The Au(Cu) defect in delafossite CuInO2 (R-3m) (on 1 of 7 sublattice sites) was studied in r2SCAN, where its substitution energy equals 0.62 eV.